First-principles data

## titanium digermanide (space group P6222, hexagonal)
vdW-DF-cx results
remark: doubtful: it includes the strain energy of another functional's geometry
formation energy from the elements: -0.47 eV per atom

## HfZr3Pt4Ga2Bi2 (space group C2, monoclinic)
r²SCAN results
formation energy from the elements: -0.98 eV per atom

## Ti3VPd8 intermetallic (space group C2/m, monoclinic)
PBEsol results
remark: doubtful: it relaxed to a cell whose proportions differ from the given one's by over 8%
formation energy from the elements: -0.56 eV per atom

## Co2In3 intermetallic (space group P-3m1, trigonal)
PET-OMat-S (machine-learned potential) results
formation energy from the elements: 0.06 eV per atom

## yttrium scandium gallium oxide YSc5Ga2O2 (space group Amm2, orthorhombic)
PBEsol results
formation energy from the elements: -1.57 eV per atom

## NaRhSe2 (space group R3m)
PET-OMat-S (machine-learned potential) results
formation energy from the elements: -0.68 eV per atom

## antimony thiophosphate (space group C2221, orthorhombic)
r²SCAN results
formation energy from the elements: -0.26 eV per atom

## Ti6Cu4In5Pb intermetallic (space group Amm2, orthorhombic)
PET-OMat-S (machine-learned potential) results
formation energy from the elements: -0.09 eV per atom

## Nb4Rh4As3P (space group Pm)
PET-MAD-S 1.6 (machine-learned potential) results
formation energy from the elements: -0.76 eV per atom

## Co3Cu intermetallic (space group Pmmn, orthorhombic)
HSE06 results
remark: doubtful: the cell isn't fully relaxed
formation energy from the elements: -0.01 eV per atom

## Y3Cu2 intermetallic (space group Cmmm, orthorhombic)
r²SCAN results
formation energy from the elements: -0.18 eV per atom

## NiCu8 (space group I4/mmm)
PBEsol results
formation energy from the elements: 0.00 eV per atom

## AuCu intermetallic (space group Pm-3m, cubic)
MACE-MPA-0 (machine-learned potential) results
formation energy from the elements: -0.04 eV per atom
experimental value: AuCu (phase not stated): formation enthalpy -4.46 kcal/mol (298.15 K)

## V4InC2Sb (space group P-6m2, hexagonal)
HSE06 results
remark: doubtful: it includes the strain energy of another functional's geometry
formation energy from the elements: -0.41 eV per atom

## copper arsenide Cu4As (space group I4/m, tetragonal)
PBEsol results
formation energy from the elements: 0.03 eV per atom

## MnFeCo2Ni6 intermetallic (space group P21/m, monoclinic)
HSE06 results
remark: doubtful: it includes the strain energy of another functional's geometry
formation energy from the elements: -0.16 eV per atom

## Mg10Ag12CdPb intermetallic (space group C2/m, monoclinic)
PET-OMat-S (machine-learned potential) results
formation energy from the elements: -0.21 eV per atom

## Cd2SnGeP2As2 (space group C2)
LDA results
remark: doubtful: it includes the strain energy of another functional's geometry
formation energy from the elements: -0.06 eV per atom

## Pd4Au3 (space group Immm)
HSE06 results
remark: doubtful: it includes the strain energy of another functional's geometry
formation energy from the elements: -0.11 eV per atom

## GeSeTe (space group P3m1, trigonal)
r²SCAN+D3(BJ) results
formation energy from the elements: -0.01 eV per atom

## CuSn2 intermetallic (space group Pnma, orthorhombic)
r²SCAN+SOC results
remark: doubtful: it includes the strain energy of another functional's geometry
formation energy from the elements: 0.12 eV per atom

## Ag2ClF2 (space group Fddd, orthorhombic)
r²SCAN+D3(BJ)-ATM results
formation energy from the elements: -1.04 eV per atom

## Sc4AsTe4 (space group I4/m, tetragonal)
PBEsol results
formation energy from the elements: -1.22 eV per atom

## TaWMo2C4 (space group P3m1)
PBEsol results
formation energy from the elements: -0.24 eV per atom

## tantalum cobalt boride TaCo2B4 (space group Immm, orthorhombic)
PET-OMat-S (machine-learned potential) results
formation energy from the elements: -0.50 eV per atom

## scandium indium lanthanum selenide ScInLa2Se6 (space group Pm, monoclinic)
r²SCAN results
formation energy from the elements: -1.74 eV per atom

## lanthanum cerium copper oxide La3CeCu2O8 (space group Amm2, orthorhombic)
PBEsol results
formation energy from the elements: -2.80 eV per atom

## yttrium cobalt silicide Y2CoSi2 (space group C2/m, monoclinic)
PBEsol results
formation energy from the elements: -0.84 eV per atom

## La2NiAu2 (space group C2/m)
AM05 results
remark: doubtful: it includes the strain energy of another functional's geometry
formation energy from the elements: -0.55 eV per atom

## Ba2LiAg3In2Ge2 (space group Pmm2, orthorhombic)
LDA results
remark: doubtful: it includes the strain energy of another functional's geometry
formation energy from the elements: -0.32 eV per atom

## Ba2VSeS3 (space group P21, monoclinic)
PET-OMat-S (machine-learned potential) results
formation energy from the elements: -1.55 eV per atom

## TaV2 Laves phase (space group Fd-3m, cubic)
PET-OMAD-S (machine-learned potential) results
formation energy from the elements: -0.09 eV per atom